Calculated properties

compound & space group & method & remark & magnetization M [μB per atom] \\
\hline
cesium tantalum bromide (CsTaBr$_6$) & R$\bar{3}$ & r2SCAN+rVV10 & - & 0.0 \\
Ge$_{31}$Si & P$\bar{4}$m2 & r²SCAN & - & 0.0 \\
TiW3 & Immm & r²SCAN & - & 0.0 \\
sodium carbide (NaC$_4$) & Pmma & r2SCAN+rVV10 & - & 0.0 \\
magnesium vanadium oxide (Mg$_2$VO$_3$) & Immm & r2SCAN+U & - & 0.0 \\
NbTi$_4$C$_3$N$_2$ & C2/m & r²SCAN & - & 0.0 \\
thallium nickel oxide (Tl$_2$Ni$_2$O$_7$) & C2 & r2SCAN+U & - & 0.0 \\
Zr$_2$Zn intermetallic & I4/mmm & PBEsol & - & 0.0 \\
Mg$_3$P$_{16}$Te$_3$ & Pmn2$_1$ & r2SCAN+rVV10 & - & 0.0 \\
MoTeO$_2$F$_6$ & Cm & r2SCAN+rVV10 & - & 0.0 \\
titanium vanadium carbide (TiV$_2$C$_3$) & P2$_1$/m & r²SCAN & - & 0.0 \\
hafnium germanide (Hf$_2$Ge$_3$) & Pmmn & r2SCAN+rVV10 & - & 0.0 \\
rubidium technetium nitride (RbTcN$_2$) & Fd$\bar{3}$m & r²SCAN & - & 0.0 \\
ZnGeTeO$_6$ & P321 & r²SCAN & - & 0.0 \\
BaPr3Cu4 & P-6m2 & r2SCAN+rVV10 & 4f moments left out & 0.0 \\
lutetium titanium nitride (LuTiN$_2$) & P4/nmm & r2SCAN+rVV10 & - & 0.0 \\
barium indium uranium sulfide (Ba$_2$InUS$_6$) & P2$_1$/c & r2SCANh & - & 0.0 \\
aluminum sulfide (Al$_2$S$_3$) & Imm2 & r²SCAN & - & 0.0 \\
CdZnS4 & P21/c & HSEsol & - & 0.0 \\
TaCu$_3$Te$_3$Se & R3m & r²SCAN & - & 0.0 \\
barium copper oxide (Ba$_2$Cu$_3$O$_5$) & Cmmm & r2SCAN+U & - & 0.0 \\
strontium lanthanum copper sulfide (SrLaCuS$_3$) & Pnma & HSE06 & - & 0.0 \\
SnGe$_2$Si & I$\bar{4}$2d & r²SCAN & - & 0.0 \\
MgBa$_4$Sb$_3$O$_{12}$ & Im$\bar{3}$m & r²SCAN & - & 0.0 \\